Calculated properties

compound; space group; system; method; remark; result
Ga₂B₂P₃Sb; #160; -; GGA-PBEsol; -; "orientationally averaged effective hole mass (harmonic average) 0.236 m_0; VRH shear modulus G 68.47 GPa; isotropic Young's modulus in the Voigt–Reuss–Hill (VRH) scheme 167.3 GPa; elastic constant C11 193.7 GPa; elastic constant C12 51.75 GPa"
ZrTiPd; #63; -; HSE; -; "D(E) averaged from about 0.4 eV below to about 0.4 eV above EF 0.536 states/eV per atom; VRH shear modulus G 50.21 GPa; isotropic Young's modulus in the Voigt–Reuss–Hill (VRH) scheme 134.3 GPa; highest zone-center phonon frequency of the computed cell 275.5 cm⁻¹; mixing energy relative to Zr₂Pd and Ti₂Pd in the I4/mmm structure 41.78 meV per atom; Poisson's ratio (Voigt–Reuss–Hill average) 0.338"
Al5NP4; I-4; -; GFN1-xTB (tight binding); -; K0 73 GPa
Zr₂VGa₃; #166; -; GGA-PBEsol; -; formation energy from the elements -0.50 eV atom⁻¹
Mg₂Sc₆Fe₃Co; #107; -; GGA-PBEsol; -; mean atomic volume 17.3 A^3/atom
ScNi₄Au; #216; +3.6% axial strain in the [111] direction; PET-MAD-S 1.6 (machine-learned potential); -; mean atomic volume 13.1 A^3/atom
GaPOS₃; #1; -; GGA-PBEsol; -; mean atomic volume 20.5 A^3/atom
ScZr₃C; #221; -; HSE; without LO-TO splitting; highest Γ-point phonon frequency 515 cm⁻¹
Cu2ZnGeSe3Te; Cm; -; HSEsol; doubtful; calculated bandgap energy 0.71 eV
EuZn₂GaSi; #107; -; r²SCAN; -; formation energy from the elements -0.47 eV atom⁻¹
Mn₃PdC; #221; -; N12; not the ground state; net magnetic moment μ 1.59 Bohr magnetons per atom
NbSn₃S₈; #164; at p = 2 GPa; r²SCAN+D3(BJ); -; mean atomic volume 21.4 A^3/atom
scheelite-type CaSeO₄; -; -; r²SCAN; -; mean atomic volume 12.5 A^3/atom
CdHg₂Zn₃Te₆; #156; -; PET-MAD-S 1.6+D3(BJ) (machine-learned potential); -; mean atomic volume 31.3 A^3/atom
Zn₅Si; #189; -; PET-OMat-S (machine-learned potential); -; frequency of the lowest Γ-point optical mode (negative values denote imaginary frequencies) 36.65 cm⁻¹
ordered Ru₂Ge₀.₅Si₀.₅; #123; -; MACE-MPA-0 (machine-learned potential); -; formation energy from the elements 0.06 eV atom⁻¹